First-principles data

Within r²SCAN, CaMgPtGe2 (space group I-4m2) is found to have a ρλ figure of merit for c-axis transport of 22.58 10⁻¹⁶ Ω m².

Sn2RhRuBa2 (space group P-4m2) was studied in r²SCAN, where its wavenumber of the lowest-lying optical phonon at the Brillouin zone centre (negative if imaginary) equals 65.58 cm-1.